GGA-PBEsol run on MgZn3O4 [#38], substitutional La impurity at the Mg site, 1 out of 4 finished: lattice parameter a = 3.336 Å, b lattice parameter = 7.800 Å, unit-cell edge length c = 7.939 Å, average nearest-neighbor distance at the 4-coordinate dopant site = 2.265 Å, lattice volume change on a per-atom basis = 4.247 %
DFT-LDA run on Ni2GeSi [#26], (010) face, 17.2 Å thin film finished: average DOS within approximately ±0.2 eV of the Fermi level = 0.447 states/eV per atom
PBE+D3(BJ) run on Sb4SSeTe4 [#1] finished: lattice parameter a = 4.167 Å, b lattice parameter = 7.217 Å, unit-cell edge length c = 9.972 Å
GGA-PBE run on InP [#119], at a (001) biaxial strain of -1.5% finished: lattice parameter a = 4.147 Å, unit-cell edge length c = 6.054 Å
PBE+D3(BJ) run on O1-NiO2 [P-3m1], under -0.5% of biaxial strain in the (0001) plane finished: lattice parameter a = 2.804 Å, unit-cell edge length c = 4.409 Å
GGA-PBE run on Ti2N2O [Cmc21], (010) surface, 12.1 Å film finished: surface energy γ = 1.31 J/m²
revPBE run on wurtzite CdS, (10-10) face, 10.9 Å thin film finished: EA = 4.38 eV; vs measured: CdS (P63mc): electron affinity 4.5 eV (approximate value)
r²SCAN run on InGa2Al2Sb5 [#160], (11-20) face, 4.5 Å thin film finished: calculated band gap = 1.40 eV
PET-MAD-S 1.6 (machine-learned potential) run on Sn4SSe7 [#5] finished: V/N = 31.2 Å³ per atom
GGA-PBE run on LiCuCl2 [P3m1], (11-20) surface, 3.9 Å film finished: average nearest-neighbor distance = 2.257 Å, vertical distance between the film's topmost and bottommost nuclei = 2.186 Å, shortest interatomic contact = 2.242 Å
LAK run on antifluorite Mg2Ge, (311) face, 9.6 Å thin film (remark: doubtful: it includes the strain energy of another functional's geometry) finished: surface energy γ = 1.23 J/m²
HSE06+D3(BJ) run on InGaPSb [R3m], (11-20) surface, 4.2 Å film finished: calculated smallest valence-to-conduction band gap at the same k-point = 2.307 eV
GGA-PBEsol run on Ga2PSb [#156], neutral Ga vacancy defect (next to 1 P and 3 Sb), 36-atom simulation cell (remark: doubtful) finished: average DOS within approximately ±0.4 eV of the Fermi level = 0.162 states/eV per atom
PET-OMAD-S (machine-learned potential) run on Sc2Al3InN6 [#8] finished: B0 = 196 GPa
PW91 run on AlBN2 [#26], (010) face, 10.0 Å thin film finished: ionisation energy = 5.26 eV
PBE+D3 run on β-Si3N4, (0001) face, 5.9 Å thin film finished: EA = 3.85 eV; vs measured: Si3N4 (amorphous): electron affinity 2.1 eV